First-principles data

Q: What does r2SCAN give for ScCoGe (Pnma) (no spin)?
A: The formation energy from the elements is -0.7 eV per atom.

Q: What does r2SCAN give for MnNi3Ge2 (P21/m)?
A: The formation energy from the elements is -0.3 eV per atom.